{"compound": "BeO₂Zn", "space_group": "No. 122", "method": "HSE06", "HSE06 conduction-band complexity factor": 1, "effective mass m* of electrons along the axis of smallest mass from the HSE06 hybrid functional [mₑ]": 0.39, "HSE06 electron effective mass along the heaviest direction [mₑ]": 0.42, "minimum vertical separation between the two lowest conduction bands near the CBM (HSE06) [eV]": 2.76, "assured n-type complexity factor calculated with the HSE06 hybrid functional": 1, "assured electron density-of-states effective mass (HSE06) [mₑ]": 0.39}
{"compound": "Ba₃Hf₂O₇", "space_group": "No. 139", "method": "HSE06", "HSE06 conduction-band complexity factor": 2, "effective mass m* of electrons along the axis of smallest mass from the HSE06 hybrid functional [mₑ]": 0.42, "HSE06 electron effective mass along the heaviest direction [mₑ]": 8.17, "minimum vertical separation between the two lowest conduction bands near the CBM (HSE06) [eV]": 0.04, "assured n-type complexity factor calculated with the HSE06 hybrid functional": 2, "assured electron density-of-states effective mass (HSE06) [mₑ]": 0.99}
{"compound": "spinel MgRh2O4", "space_group": "Fd-3m", "method": "HSE06", "HSE06 conduction-band complexity factor": 6.3, "effective mass m* of electrons along the axis of smallest mass from the HSE06 hybrid functional [mₑ]": 0.60, "HSE06 electron effective mass along the heaviest direction [mₑ]": 0.60, "minimum vertical separation between the two lowest conduction bands near the CBM (HSE06) [eV]": 0.00, "assured n-type complexity factor calculated with the HSE06 hybrid functional": 6.3, "assured electron density-of-states effective mass (HSE06) [mₑ]": 2.05}
{"compound": "BaO₆Ta₂", "space_group": "No. 55", "method": "HSE06", "HSE06 conduction-band complexity factor": 1.5, "effective mass m* of electrons along the axis of smallest mass from the HSE06 hybrid functional [mₑ]": 0.88, "HSE06 electron effective mass along the heaviest direction [mₑ]": 3.16, "minimum vertical separation between the two lowest conduction bands near the CBM (HSE06) [eV]": 0.16, "assured n-type complexity factor calculated with the HSE06 hybrid functional": 1.5, "assured electron density-of-states effective mass (HSE06) [mₑ]": 2.12}